Calculated properties

SnZnO2 (space group R-3m) / SevenNet-l3i5 (machine-learned potential) / cell volume per atom: 13.0 Å^3/atom
Bi2FeAlO6 (space group R-3), (0001) biaxial strain, ε = -1% / SevenNet-l3i5 (machine-learned potential) / cell volume per atom: 11.7 Å^3/atom